Computed values

Ru-site Ag in amorphous Ru80P20, sample mean, one value per site by r2SCAN (remark: this method missed its lab check; a learned potential made the glass; sites were chosen for an easy hop of the host's atom) → difference in vacancy-mediated diffusion activation energy from Ru self-diffusion, taken as barrier difference less vacancy binding energy -0.78 eV
Ru-site W in amorphous Ru80P20, sample mean, one value per site by r2SCAN (remark: this method missed its lab check; a learned potential made the glass; sites were chosen for an easy hop of the host's atom) → difference in vacancy-mediated diffusion activation energy from Ru self-diffusion, taken as barrier difference less vacancy binding energy -0.24 eV
Ir on Ru's site in amorphous Ru72B28, mean over sites by PBEsol on r²SCAN geometries (remark: the same calculation in r2SCAN missed its lab check; a learned potential made the glass; sites were chosen for an easy hop of the host's atom) → difference in vacancy-mediated diffusion activation energy from Ru self-diffusion, taken as barrier difference less vacancy binding energy -0.08 eV
Ru-site Hf in amorphous Ru50Ta50, sample mean, one value per site by r2SCAN (remark: this method missed its lab check; a learned potential made the glass; only 2 sites gave a value; sites were chosen for an easy hop of the host's atom) → difference in vacancy-mediated diffusion activation energy from Ru self-diffusion, taken as barrier difference less vacancy binding energy -0.71 eV
Ru-site Re in amorphous Ru50Ta50, sample mean, one value per site by RPBE on r²SCAN geometries (remark: the same calculation in r2SCAN missed its lab check; a learned potential made the glass; only 2 sites gave a value; sites were chosen for an easy hop of the host's atom) → difference in vacancy-mediated diffusion activation energy from Ru self-diffusion, taken as barrier difference less vacancy binding energy 0.20 eV